Computed values

Within HSE06, Cd3 Hg3 S3 Se2 Te1 (Cm) (remark: doubtful: it includes the strain energy of another functional's geometry) is found to have a ΔE_mix vs. Cm Cd3Hg3Se2Te4 and Cm Cd3Hg3Se2S4 of 18.92 meV atom⁻¹.